Simulation summary

r²SCAN run on HfZr3Se4H8 (R3m) finished: average volume per atom = 12.3 Å³/atom
B3PW91 run on Al6N4AsP (Cm) finished: average volume per atom = 13.2 Å³/atom
PBEsol run on Ta2Mo3 (R-3m) finished: average volume per atom = 16.2 Å³/atom
PBEsol run on Sc3Au2Al4 (C2/m) finished: average volume per atom = 17.9 Å³/atom
r²SCAN run on Zr2N2Se (P63/mmc) finished: average volume per atom = 15.3 Å³/atom
MS-B86bl run on ZrTiSn (P-62m) finished: average volume per atom = 20.8 Å³/atom
MACE-MPA-0 (machine-learned potential) run on CdHg2SeTe2 (Imm2) finished: average volume per atom = 34.8 Å³/atom
PBEsol run on Ag2CuSn (Pmmn) finished: average volume per atom = 16.8 Å³/atom